Calculated properties

* ScHfV2O6 [P1]: r²SCAN+U C45 2.3 GPa, C46 -4.0 GPa, C56 -7.4 GPa